DFT results

GeSiN2O (001) (P21), 19.2 Å film by PBEsol => surface energy 1.58 J/m²